Calculated properties

With EAM (force field), we obtain for Ni8Al in I4/mmm a lowest optical phonon at the zone centre (negative if imaginary) of 153.9 cm⁻¹.
With PET-OMat-S (machine-learned potential), we obtain for VCuIn2 in P4/mmm a lowest optical phonon at the zone centre (negative if imaginary) of 92.28 cm⁻¹.
With PET-OMat-S (machine-learned potential), we obtain for In2AgSb in Amm2 a lowest optical phonon at the zone centre (negative if imaginary) of 34.50 cm⁻¹.
With LDA, we obtain for BaInP in P63/mmc a lowest optical phonon at the zone centre (negative if imaginary) of -67.33 cm⁻¹.
With PET-OMAD-S (machine-learned potential), we obtain for Hf4SnC3 in P63/mmc a lowest optical phonon at the zone centre (negative if imaginary) of 32.53 cm⁻¹.
Calculations on Hf3Ta2Co2 in C2/m with SevenNet-0 (machine-learned potential) yield a lowest optical phonon at the zone centre (negative if imaginary) of 41.29 cm⁻¹.
Calculations on Ba4Sn2As5 in P2/m with PET-OMat-S (machine-learned potential) yield a lowest optical phonon at the zone centre (negative if imaginary) of -33.19 cm⁻¹.
With r²SCAN, we obtain for Mg2Co2Ge in P4/mbm (remark: doubtful) a lowest optical phonon at the zone centre (negative if imaginary) of 94.22 cm⁻¹.
With SevenNet-0 (machine-learned potential), we obtain for PbZnTe2 in C2/m a lowest optical phonon at the zone centre (negative if imaginary) of -75.36 cm⁻¹.
Calculations on V5AlC2 in Immm with GGA-PBEsol yield a lowest optical phonon at the zone centre (negative if imaginary) of 174.0 cm⁻¹.
With EAM (force field), we obtain for Fe6CoNi in P-6m2 a lowest optical phonon at the zone centre (negative if imaginary) of 36.97 cm⁻¹.
Calculations on CoIrAgCu in Pmm2 with SevenNet-0 (machine-learned potential) yield a lowest optical phonon at the zone centre (negative if imaginary) of 57.57 cm⁻¹.
With rVV10, we obtain for CBrN in R3m a lowest optical phonon at the zone centre (negative if imaginary) of 137.6 cm⁻¹.
Calculations on CH7Ga3O in P-1 with rVV10 yield a lowest optical phonon at the zone centre (negative if imaginary) of 27.07 cm⁻¹.
With GGA-PBEsol, we obtain for Sc2ZrTiCo4 in P4/mmm a lowest optical phonon at the zone centre (negative if imaginary) of 119.2 cm⁻¹.
With GGA-PBEsol, we obtain for CsLaS2 in R-3m (+1.6% biaxial (11-20) strain at constant perpendicular cell length) a lowest optical phonon at the zone centre (negative if imaginary) of 49.65 cm⁻¹.
With GGA-PBEsol, we obtain for ordered Mg2SnS0.5Te2.5 in P3m1 a lowest optical phonon at the zone centre (negative if imaginary) of 35.12 cm⁻¹.
Calculations on La2PdNiSn2 in P-6m2 with PET-OMat-S (machine-learned potential) (remark: doubtful: it relaxed to a cell whose proportions differ from the given one's by over 8%) yield a lowest optical phonon at the zone centre (negative if imaginary) of -43.54 cm⁻¹.
With SevenNet-0 (machine-learned potential), we obtain for NiAuSn in F-43m a lowest optical phonon at the zone centre (negative if imaginary) of 58.92 cm⁻¹.
Calculations on FeCo2Rh in Pnma with GGA-PBEsol yield a lowest optical phonon at the zone centre (negative if imaginary) of 73.60 cm⁻¹.
With SevenNet-l3i5 (machine-learned potential), we obtain for ordered Sn0.25Ge0.75Se0.75Te0.25 in Amm2 a lowest optical phonon at the zone centre (negative if imaginary) of -56.16 cm⁻¹.
With rVV10, we obtain for β-KrF2 in P42/mnm a lowest optical phonon at the zone centre (negative if imaginary) of 39.27 cm⁻¹.
Calculations on ZrVCu2Pb4 in P4mm with r²SCAN yield a lowest optical phonon at the zone centre (negative if imaginary) of 11.14 cm⁻¹.
With PET-OMat-S (machine-learned potential), we obtain for LaCu4In in Cmmm a lowest optical phonon at the zone centre (negative if imaginary) of 65.86 cm⁻¹.
Calculations on montroydite (HgO) in Pnma (+0.75% uniaxial strain along [100]) with rev-vdW-DF2 yield a lowest optical phonon at the zone centre (negative if imaginary) of 36.67 cm⁻¹.
Calculations on vacancy-ordered double perovskite Cs2TeBr6 with r²SCAN yield a lowest optical phonon at the zone centre (negative if imaginary) of 29.04 cm⁻¹, a mean electronic relative permittivity of 3.704, a long-wavelength refractive index (mean over directions) of 1.925 and a birefringence (extraordinary less ordinary index) of 0.000.
With GGA-PBEsol, we obtain for Pb4Ga4GeS12 in P-421c (+2.4% biaxial strain in the (001) plane) a lowest optical phonon at the zone centre (negative if imaginary) of 24.18 cm⁻¹.
Calculations on Sr4CoAg3 in R-3m with PET-OMat-S (machine-learned potential) (remark: not the ground state) yield a lowest optical phonon at the zone centre (negative if imaginary) of 46.20 cm⁻¹.
Calculations on InPS2Se2 in P1 with r²SCAN yield a lowest optical phonon at the zone centre (negative if imaginary) of 62.47 cm⁻¹, a mean electronic relative permittivity of 5.707 and a long-wavelength refractive index (mean over directions) of 2.389.
With PET-OMAD-S (machine-learned potential), we obtain for B2 RuGa ((001) biaxial strain, ε = -1.5%) a lowest optical phonon at the zone centre (negative if imaginary) of 226.1 cm⁻¹.
With MACE-MPA-0 (machine-learned potential), we obtain for MnFe4Pt3 in Pmm2 (remark: not the ground state) a lowest optical phonon at the zone centre (negative if imaginary) of 47.33 cm⁻¹.
With MACE-MPA-0 (machine-learned potential), we obtain for CuGaTi2S6 in R3 a lowest optical phonon at the zone centre (negative if imaginary) of 47.63 cm⁻¹.